Calculated properties

1. CoNi4 in Immm, no. 71: SOGGA density of states within about 0.2 eV of the Fermi level 1.301 states/eV per atom, spin polarisation near the Fermi level -75.22 %, largest spin moment on one atom 1.710 μB
2. C49 titanium disilicide: r2SCAN density of states within about 0.2 eV of the Fermi level 0.246 states/eV per atom
3. Zr2GaC in R3m, no. 160: r²SCAN+rVV10 formation energy -0.84 eV per atom
4. Ga2SbP in P-4m2: evGW@r²SCAN calculated band gap 1.00 eV
5. La2AgCuSi2 in P-6m2, no. 187: WC volume 21.9 Å³ per atom
6. W2RuIr in I4/mmm, no. 139: vdW-DF3-opt1 density of states within about 0.2 eV of the Fermi level 0.769 states/eV per atom, mean Fermi velocity 5.997 10⁵ m/s
7. YAgSe2 in P-3m1, no. 164: PBEsol (remark: doubtful) static dielectric constant 24.0
8. MgY3S in Pm-3m: r2SCAN density 3.740 g/cm³, mean distance to the nearest neighbour 2.834 Å, lattice constant a 5.235 Å, mean distance from the S site to its 6 nearest neighbours 2.617 Å